Computed values

Q: What does PBEsol on HSE06 geometries give for Ca on Hf's site next to S on O's site in monoclinic HfO2 (space group P21/c) (charge +1, spin 1/2, on the O site with 3 Hf at a mean 2.08 Å, about C1 symmetry, nucleus: O with 4 Hf at 2.12 to 2.28 Å, 2.82 Å from the atom with the most spin) (remark: this charge is never the stable one)?
A: The isotropic ¹⁷O hyperfine coupling a is -4.08 MHz, the axial ¹⁷O hyperfine coupling b (A∥ = a + 2b) is -2.20 MHz, the quadrupole coupling eQVzz/h of ¹⁷O is -0.84 MHz and the net spin on the atom (in its Voronoi cell) is 0.015 electrons.

Task: estimate the r²SCAN on HSE06 geometries result for Ti on Mg's site next to a vacancy of Mg in MgO (space group Fm-3m) (charge -2, spin 1, about C2v symmetry, nucleus: O with 6 Mg at 2.10 to 2.12 Å, 4.76 Å from the atom with the most spin, mean of 4 alike) (remark: in a test radical the isotropic part was over 25% off the all-electron value).
Answer: isotropic ¹⁷O hyperfine coupling a -0.42 MHz and axial ¹⁷O hyperfine coupling b (A∥ = a + 2b) -0.12 MHz